Q: What does r²SCAN on r²SCAN+rVV10 geometries give for a C atom (bonded to 3 H and C; C-C 1.53 Å; one of 2 alike) of intact adsorbed Hf(NEtMe)4 on amorphous SiO2 with 4.1 OH per nm² (coverage 0.69 per nm²) (remark: one small patch, and a learned potential made the glass; the surface is metastable, as it has a lower form; at best metastable, as a reacted form is lower)?
A: The Bader charge of C (ground state) is -0.03 e, the Bader charge of C (with the core hole, counting its charge) is -1.10 e, the adsorbate's gain of Bader electrons with the core hole (which overstates the charge transfer) is 0.06 and the range of the initial-state C 1s shifts over the like atoms (highest less lowest) is 0.13 eV.

Task: estimate the r²SCAN + a Boltzmann size-effect model result for Mg2Cu (Fddd) ((100) top surface, current along [010], single crystal with fully diffuse surfaces, with a the shortest axis and c the longest) (remark: not checked against measurements; its bulk resistivity comes from a calculation that missed its lab check).
Answer: thin-film resistivity at 295 K (5 nm thick) 21.8 μΩ cm, thin-film resistivity at 295 K (10 nm thick) 14.6 μΩ cm and thin-film resistivity at 295 K (20 nm thick) 10.6 μΩ cm

Task: estimate the scalar-relativistic ωB97M-V result for an isolated neutral Na–Te atom pair (lowest electronic state found, classical scattering by the repulsive part of the potential, by centre-of-mass energy) (remark: not checked against measurements).
Answer: momentum-transfer cross section (at 100 eV) 3.66 Å², momentum-transfer cross section (at 300 eV) 2.21 Å² and momentum-transfer cross section (at 1000 eV) 1.09 Å²

Task: estimate the r²SCAN result for Mg-substituted polar orthorhombic Hf0.5Zr0.5O2 with Mg on 6.25% of cation sites and 3.12% of the O sites vacant to compensate it (stress-free, one quasi-random Hf15Zr15Mg2O62 cell, uniform polarization reversal with the polar and spacer layers swapping roles) (remark: the same calculation in r2SCAN+rVV10 missed its lab check; real films switch at far lower fields).
Answer: intrinsic coercive field from the path's steepest slope (forward) 9.8 MV/cm and intrinsic coercive field from the path's steepest slope (backward) 5.7 MV/cm